ZnCdC2O6 (R-3) by PBE+D3(BJ) => energy relative to the composition-weighted average of CdCO3 and ZnCO3 in their R-3c forms 0.054 meV per atom